{"formula": "amorphous HfO2 with 6.7 OH per nm²", "case": "surface Hf atom (bonded to 6 O, and to N of the adsorbate; 3.2 Å below the adsorbate-free surface's top heavy atom) beside intact adsorbed HNMe2, coverage 0.84 per nm²", "xc": "HSE06 ΔSCF on r2SCAN+rVV10 geometries", "remark": "its lab check passed, but had no case like this; one small patch, and a learned potential made the glass; less sure for a transition metal in a compound", "core-level Hf 4f7/2 binding-energy shift (relative to the substrate's own line) [eV]": 0.20}